DFT results

Q: What does transition-state theory on r2SCAN+rVV10 give for the reaction Hf-O + H2 → Hf-H + H-O of one molecule with one Hf-O bond in glassy HfSiO₄ (one typical site: 2.07 Å bond, attacked Hf with 6 O neighbors, leaving O with 1 Si and 2 Hf neighbors, angles to the bond 100° and 141°) (remark: not checked against measurements; a learned potential made the glass; rough, as the saddle's unstable mode wasn't resolved; the attacked bond doesn't fully break; no tunnelling or back reaction)?
A: The common logarithm of the preexponential factor A in s⁻¹ (T = 25 °C, zero-point contribution included) is 10.4, the common logarithm of the preexponential factor A in s⁻¹ (T = 400 °C, zero-point contribution included) is 10.9 and the common logarithm of the preexponential factor A in s⁻¹ (T = 900 °C, zero-point contribution included) is 11.0.

Q: What does r2SCAN with HSE06 band edges give for Gd_Hf in t-HfO₂ (dopant-favourable growth limit, (Δμ_Gd, Δμ_Hf) = (-8.06, -9.07) eV with respect to the elements) (remark: the guest's 4f shell is frozen; not checked against measurements)?
A: The E_f(q = -1, E_F = E_VBM) is 2.86 eV and the formation energy with the Fermi level at midgap is -0.32 eV.

Task: estimate the RPBE//r2SCAN+rVV10 result for the removal of one surface atom as SiO(g) on 4H-SiC(0001), with one H on each top Si atom, after adsorbing 2.0 O per nm² (0.98 nm² slab cell) (remark: not checked against measurements; a rebuilt layer, which a real surface needn't reach; an upper bound; on the hexagonally stacked one of this polytype's two terraces).
Answer: energy of removal at the most favourable site found, using surface ligands where any are needed 5.78 eV

Q: What does scalar-relativistic Hartree-Fock give for an isolated system of two neutral sulfur atoms (collision: head-on, energy: CM frame, electronic state: lowest found) (remark: not checked against measurements)?
A: The distance of closest approach at 1 eV is 1.547 Å, the distance of closest approach at 3 eV is 1.486 Å, the distance of closest approach at 10 eV is 1.356 Å, the distance of closest approach at 30 eV is 1.180 Å, the distance of closest approach at 100 eV is 0.926 Å and the distance of closest approach at 300 eV is 0.654 Å.